Task: estimate the HSE06 (partly with r2SCAN force constants) + T-matrix and Boltzmann transport result for a Mn atom occupying a Si lattice site in 4H-SiC in P63mc (4H polytype, quasi-cubic (k) Si site, charge -1, 4 unpaired electrons, no free-carrier scattering, averaged over directions) (remark: the same calculation in r2SCAN missed its lab check on dopants that give free carriers; the defect's scattering is probably a little low; leaves out scattering by the defect's spin or reorientation; rough, as its electronic state depends on the k-points).
Answer: number density of defects degrading the 300 K lattice thermal conductivity by 10% 2.3e+18 cm⁻³ and number density of defects degrading the 300 K lattice thermal conductivity by 50% 4.4e+19 cm⁻³